Simulation summary

* monoclinic (P21/c) HfO2 with Y on 12.5% of the cation sites and compensating vacancies on 3.12% of the O sites, clamped to the polar phase's (111) plane at +2% biaxial strain, in its own lowest orientation, one quasi-random Hf28Y4O62 cell: HSE06 on r2SCAN+rVV10 geometries (remark: not checked against measurements) energy relative to the polar Pca21 film 17.7 meV per formula unit
* W(110), with half a layer of O in threefold hollows (2×1), band of the antisymmetric C-H stretch of CH3 bonded to Si (6 modes per cell) at the reacting site after the step SiMe3(NMe2) → SiMe3* + NMe2*, 1.1 nm² cell: PBEsol (remark: not checked against measurements; the product may have lower forms) infrared intensity (per cell, field normal to the surface) 6.1 km/mol
* interstitial C at the Σ3 (112)[1-10] symmetric tilt grain boundary in fluorite CoSi2, solute coverage of one atom per 1.04 nm²: RPBE (remark: not checked against measurements; it's nearly two separate defects in one place) segregation energy from its most stable form, which pushes one Co off its site into an interstice, in bulk CoSi2 (negative if bound) (most stable site) -0.75 eV
* amorphous In-Ga oxide (In:Ga = 1:2), O atom (bonded to 3 In and 1 Ga; 2.88 Å from the defect) at an O vacancy (charge +2; the missing O was bonded to 2 Ga; nearest metals Ga at 2.2 Å, Ga at 2.7 Å, Ga at 2.9 Å, In at 3.4 Å and In at 3.5 Å): HSE06 on r2SCAN geometries (remark: such values missed their lab check; a learned potential made the glass) quadrupole coupling C_Q of ¹⁷O 2.68 MHz
* bare monoclinic HfO2(001), ordered monolayer of the carboxylic acid C12H25NO2 (R-COOH → RCOO* + H*, R = 11-aminoundecyl, H* on a surface anion), 2.53 molecules per nm², 2 per cell: r2SCAN+rVV10 on rev-vdW-DF2 geometries (remark: this kind of calculation missed its lab check; such changes were mostly too negative; the surface may rebuild to a lower form; includes a rearrangement of the surface) change in work function on coating (the step in the vacuum level, with no band bending) -1.46 eV
* gas-phase dissociative electron attachment e⁻ + RuH(iPr-amd)(CO)2 → Ru(iPr-amd)(CO)2⁻ + H, iPr-amd: N,N'-diisopropylacetamidinato: ωB97M-V//ωB97X-D3(BJ) (remark: not checked against measurements) thermochemical threshold energy at 0 K 1.21 eV
* the aqueous cleavage of the Cd-Se bond of Cd(OH)(H2O)2-SeH (a cluster model of CdSe) by acid hydrolysis with H3O⁺, 3 further explicit waters, etchant at 1 mol/L, hydrolysis: LC-ωPBE-D3(BJ)/SMD//B3LYP-D4 (remark: this method missed its lab check; a structure keeps a stray imaginary mode; the metal has fewer neighbors than in many solids, so may react far more easily than its film; the metal may hold too few waters; ωB97M-V's barriers on metals are below measured ones) Gibbs energy barrier at 25 °C (largest rise from the reactants or any minimum reached first) 48.9 kJ/mol, log10 of the Eyring rate per bond in s⁻¹ (25 °C, 1 mol/L of etchant) 4.2
* GaP (F-43m) with S on 6.25% of the P sites (1.5×10²¹ cm⁻³), periodic array of neutral dopants, at the undoped r2SCAN lattice, no spin-orbit coupling: TASK on r2SCAN geometries (remark: not checked against measurements; the sampled k-points may miss some valleys) Fermi level above the conduction band edge (undoped host with as many electrons in jellium) 0.330 eV
* the gas-phase dissociative electron attachment e⁻ + Si(OMe)3(dmp) → Si(OMe)2(dmp) + OCH3⁻, dmp: 3-dimethylaminopropyl: B2GP-PLYP-D3(BJ)//ωB97X-D3(BJ) (remark: not checked against measurements) thermochemical threshold energy at 0 K 3.60 eV
* amorphous Ta2O5 slab terminated with OH at an areal density of 4.7 nm⁻², etch step *Ta + *OH + HF(g) + HF(g) → *Ta-F + HF(g) + H2O(g) (HF turning OH into H2O, with a second HF as the proton's relay), at a site with one Ta that starts bonded to O at 1.88, O at 1.89, O at 1.90, O at 1.91 and O at 2.05 Å, 1.27 nm² cell: HSE06-D3(BJ)//r2SCAN+rVV10 (remark: one patch of a glass that a learned potential made; the surface is metastable, as it has a lower form) calculated gap of the thin slab with its surface states (before the step) 4.80 eV, highest occupied level of the slab (before the step, relative to vacuum) -7.42 eV, lowest unoccupied level of the slab (before the step, relative to vacuum) -2.62 eV, calculated gap of the thin slab with its surface states (at the transition state) 4.77 eV, calculated gap of the thin slab with its surface states (after the step, with any gaseous product gone) 4.78 eV, highest occupied level of the slab (after the step, with any gaseous product gone, relative to vacuum) -7.83 eV
* amorphous In-Zn oxide (In:Zn = 1:1), O atom (neighbours Zn at 1.93 Å (which has 4 O), In at 2.03 Å (4 O), Zn at 2.05 Å (5 O), Zn at 2.08 Å (4 O); 2.42 Å from the defect) at an O vacancy (charge +2; the missing O was bonded to 2 In and 2 Zn; nearest metals In at 2.4 Å, In at 2.7 Å, Zn at 2.7 Å, Zn at 2.7 Å and Zn at 2.7 Å): r2SCAN (remark: such values missed their lab check; a learned potential made the glass) quadrupole coupling C_Q of ¹⁷O 2.42 MHz, field-gradient asymmetry η 0.80
* gallium phosphide in F-43m, No. 216, Ga recoil, 144-atom simulation box at 0 K, one trajectory at recoil energy 17.2 eV, 4 bonded P neighbours, knock-on along [-1 -0.72 0.65] at 11° to the direction towards one of them, P atom 2.3 Å forward along the recoil axis and 0.5 Å off it: PBEsol on r2SCAN geometries (remark: not checked against measurements) energy stored in the relaxed damage 2.62 eV
* the gas-phase abstraction Ru(cymene)(tmm) + CH3 → Ru(cyclo[C(CH(CH3)2)CHCHC(CH2)CHCH])(tmm) + CH4, cymene: p-cymene, tmm: trimethylenemethane: PW6B95-D3(BJ)//ωB97X-D3(BJ) (remark: the same calculation in ωB97M-V missed its lab check on transition metals' reaction enthalpies) reaction enthalpy at 298 K -66.5 kJ/mol
* isolated nitrogen atom on freestanding graphene with a one-ring, six-atom nanopore whose 6 rim carbons are replaced by oxygen, at the maximum of the minimum-energy path through the sheet: HSE06-D3(BJ) on r2SCAN+rVV10 geometries (remark: bonds of the sheet break open; the spin state depends on the k-mesh) net spin moment 1 μB
* H adatom on Si-precovered tetragonal WSi2(112) (Si termination plus 12.1 Si adatoms/nm²), lateral cell area: 1.24 nm²: RPBE//rev-vdW-DF2 (remark: the same calculation in rev-vdW-DF2 missed its lab check on clean surfaces; the surface itself rearranges) formation energy (against H2(g)) -0.18 eV, change in adsorption energy from the clean surface (positive if weaker) 0.35 eV
* inverse spinel zinc orthostannate in P4122, No. 91, Mg_Sn: DD-RSH-CAM distance from the Mg atom to its nearest neighbour, O (charge +2) 1.91 Å, displacement of the Mg atom from the lattice site (charge +2) 0.54 Å, distance from the Mg atom to its nearest neighbour, O (charge +1) 1.96 Å, displacement of the Mg atom from the lattice site (charge +1) 0.32 Å, distance from the Mg atom to its nearest neighbour, O (charge 0) 2.00 Å, displacement of the Mg atom from the lattice site (charge 0) 0.24 Å
* ruthenium in P63/mmc, No. 194, Mn_Ru-H_i pair, cell with 96 lattice sites, defect–defect distance 1.91 Å, 4 bridging host atoms, H 5-fold coordinated to Ru: r2SCAN (remark: the functionals find different magnetic states; this functional magnetizes the host in some of these cells, perhaps spuriously) magnetic moment of Mn 3.18 μB, magnetic moment of H 0.00 μB
* θ-alumina in C2/m, No. 12, migration of the nitrogen interstitial, path: the lowest for long-range travel along one line, charge -3: HSE06 (remark: not checked against measurements) migration barrier 1.45 eV
* amorphous 1:2:1 indium-gallium-zinc oxide, Zn atom (neighbours O at 1.93, 2.05 and 2.31 Å; H at 1.60 Å; nearest metal Ga at 2.83 Å; 1.6 Å from the defect) at interstitial H (charge -1; as H on metal; nearest metals Zn at 1.6 Å, Zn at 1.8 Å, Zn at 2.9 Å, In at 3.3 Å and Ga at 3.5 Å): r2SCAN (remark: such values missed their lab check; a learned potential made the glass; usually not the lowest form at this charge; includes a lasting rearrangement of the glass; the sign means little, as η is near 1) quadrupole coupling C_Q of ⁶⁷Zn -27.9 MHz, field-gradient asymmetry η 0.96
* initially clean asymmetric-dimer Si(100)-p(2×2) with Br added to a coverage of 13.5 × 10¹⁴ atoms/cm², recoil ejection of SiBr3 from the surface, kick along the outward normal to the group SiBr3 as a whole, which has 1 Si-Si bond to the surface and whose Si lies 2.04 Å below the highest atom, 1.18 nm² cell at 0 K, one trajectory after a recoil of 2.562 eV, the departing fragment being the kicked atoms with any ligands that hung on them, less any that have broken away: r2SCAN molecular dynamics magnetic moment within the departing fragment's atomic spheres (at 39.58 fs) 0.00 μB, magnetic moment within the departing fragment's atomic spheres (at 83.3 fs) 0.00 μB, magnetic moment within the departing fragment's atomic spheres (at 146.89 fs) 0.00 μB, magnetic moment within the departing fragment's atomic spheres (at 337.68 fs) 0.10 μB, magnetic moment within the departing fragment's atomic spheres (at 476.79 fs) 0.09 μB, magnetic moment within the departing fragment's atomic spheres (at 596.03 fs) 0.11 μB
* a-InGaZnO4 with 6.9 surface OH sites per nm², band of the antisymmetric Si-Cl stretch of Cl bonded to Si (3 modes per cell) at the reacting site before the step O-Si(SiCl3)Cl2* + H2O → O-Si(SiCl3)Cl(OH)* + HCl (earlier: Si2Cl6 binds at O-H and loses Cl as HCl; SiCl3 = trichlorosilyl), A_cell = 1.2 nm²: PBEsol (remark: not checked against measurements; one small patch, and a learned potential made the glass; rough, from few k-points) infrared intensity (per cell, summed over both in-plane directions) 310 km/mol
* Si-O bond-breaking step in wet etching of SiO2 (modeled by the SiF3-OSiH3 cluster) by liquid water, microsolvated with 1 extra H2O, in neat H2O, associative (via adduct): r2SCAN-D4/SMD//B3LYP-D4 (remark: this method missed its lab check) Gibbs energy barrier at 25 °C (largest rise from the reactants or any minimum reached first) 43.6 kJ/mol, log10 of the Eyring rate per bond in s⁻¹ (25 °C, in pure water) 5.2
* titanium silicon carbide in P63/mmc, No. 194, bound O–vacancy pair, with the vacancy on the C site,, vacancy creation plus O insertion beside 6 Ti, H2O dissociating to supply O and give off H2, removed C at the pure element's chemical potential: r2SCAN (remark: not checked against measurements) solution energy (without zero-point energy) -0.99 eV, solution energy (with zero-point energy) -1.21 eV
* aqueous conversion of [Ce(C5H7O2)(OH)(H2O)6]²⁺ (tricapped trigonal prismatic, singlet, ligand bound by 2 carbonyl O) to [Ce(C5H7O2)(OH)(H2O)5]²⁺ (dodecahedral, singlet, ligand bound by 2 carbonyl O), balanced by liquid water; ligand, in any protonation state: acetylacetonate: r2SCAN-D4/SMD//B3LYP-D4 with no outer waters (remark: not checked against measurements) standard Gibbs energy change at 25 °C -6.6 kJ/mol
* hexagonal lanthanum oxide in P-3m1, No. 164, C_O, spin magnetic moments of 0 and 1 μB in charge states +4 and +3, respectively, metastable in charge state +4: r2SCAN (remark: one charge is never the lowest (negative U); the host also self-traps holes; such values missed their lab check) emission width at 0 K (hole capture at charge +3) 0.48 eV
* Hf(NH)I* → HfI* + NH* on Hf/N-terminated HfN(100): harmonic transition-state theory on r2SCAN+rVV10//rev-vdW-DF2 (remark: the same calculation in rev-vdW-DF2 missed its lab check on barriers; the saddle is mainly another motion than the bond's breaking) log10 of the forward rate constant in s⁻¹ (200 °C) -17.8, log10 of the forward rate constant in s⁻¹ (300 °C) -12.6, log10 of the forward rate constant in s⁻¹ (400 °C) -8.9, log10 of the backward rate constant in s⁻¹ (300 °C, per site at unit coverages) 6.8
* reaction Ni(EtCp)2* → Ni(EtCp)* + (EtCp)* on Al/Ni-terminated NiAl(110) precovered with 2.4 (EtCp) per nm², lateral cell area: 1.64 nm²: harmonic transition-state theory on r2SCAN+rVV10//rev-vdW-DF2 (remark: the same calculation in rev-vdW-DF2 missed its lab check on clean surfaces' barriers; the layer rearranges into a higher form than its reference, and a lower one may exist; the search may have missed a lower arrangement of the layer; DFT didn't follow the whole path; the saddle is mainly another motion than the bond's breaking; may be too fast, as any rise to the separated fragments isn't counted) log10 of the forward rate constant in s⁻¹ (200 °C) -15.5, log10 of the forward rate constant in s⁻¹ (300 °C) -10.7, log10 of the forward rate constant in s⁻¹ (400 °C) -7.4, log10 of the reaction probability per collision from the gas (300 °C, if the layer doesn't block it) -21.8
* NH3-assisted oxidation by H2O2 in water of the Si-Ge bond in a SiH3-GeH3 cluster representing SiGe, microsolvated with 3 more H2O, 1 mol/L etchant, pre-formed etchant complex, alternative route, oxidation in several steps: ωB97M-V/C-PCM//B3LYP-D4 (remark: this method missed its lab check; the vibrations don't confirm a saddle; ωB97M-V's barriers for Ge and SiGe are far above those from measured etch rates) Gibbs energy barrier at 25 °C (largest rise from the reactants or any minimum reached first) 98.5 kJ/mol
* amorphous 3:2:1 indium-gallium-zinc oxide, H atom (of a hydroxyl; nearest O at 1.001 and 1.53 Å; its O has In at 2.14 Å (which has 5 O), In at 2.20 Å (6 O)) at interstitial H (charge -1; as a hydroxyl; nearest metals Ga at 2.3 Å, In at 2.3 Å, In at 2.6 Å, In at 2.9 Å and Ga at 2.9 Å): HSE06 on r2SCAN geometries (remark: such values missed their lab check, which had only other elements; a learned potential made the glass; it may ionize in a larger cell; metals trap two of the electrons, and in HSE06 such forms are almost never as stable as charge +1) quadrupole coupling C_Q of ²H 0.184 MHz, field-gradient asymmetry η 0.19
* bare rutile TiO2(110), ordered monolayer of the thiol C11H22S (R-SH → RS* + H*, R = undec-10-enyl, H* on a surface anion), 3.49 molecules per nm², 2 per cell: rev-vdW-DF2 (remark: not checked against measurements; sensitive to the slab's thickness; protons moved, so the layer isn't quite the equation's product) reaction energy per molecule (from the uncoated surface and the gas, negative if favourable) -1.67 eV, reaction energy per area (from the uncoated surface and the gas, negative if favourable) -5.8 eV/nm²
* amorphous In-Zn oxide (In:Zn = 2:1), O atom (bonded to 3 In and 1 Zn; 3.48 Å from the defect) at two interstitial H from a split H2 (charge 0; as one H on metal and a hydroxyl; the metals nearest to either H are Zn at 1.8 Å, In at 2.0 Å, Zn at 2.5 Å, In at 2.6 Å and In at 2.6 Å): r2SCAN (remark: not checked against measurements; a learned potential made the glass; with the core hole its sign may differ) initial-state O 1s binding-energy shift (relative to its element's mean in the defect-free film) 0.48 eV, initial-state O 1s binding-energy shift (relative to the same atom without the defect) 0.28 eV
* the reaction Ni(dmap)2* → Ni(CH3N(CH3)CH2C(CH3)O)(dmap)* + H* on Ni/Si-terminated NiSi(111) precovered with 2.6 N(CH3)2 per nm², 1.54 nm² cell, dmap: 1-dimethylamino-2-propoxide: rev-vdW-DF2 (remark: this method missed its lab check on clean surfaces' barriers; the layer rearranges into a higher form than its reference, and a lower one may exist; a lower path, on which other bonds change too, may exist; the clean surface was searched harder than the layer) energy of the transition state less that on the clean surface, both relative to the gas 2.42 eV